RPBE run on palladium at the coincidence-lattice interface of ruthenium (0001) with the titanium-terminated (111) face of TiN, one solute atom per 1.01 nm², matched at 16:13 surface cells, rotated by 13.9°, TiN strained by 0.3% and 0.3% (remark: not checked against measurements; an idealized interface, with no sites tried inside the TiN) finished: min E_seg vs. substitutional solute in bulk Ru (E_seg < 0: segregation favored) = -0.58 eV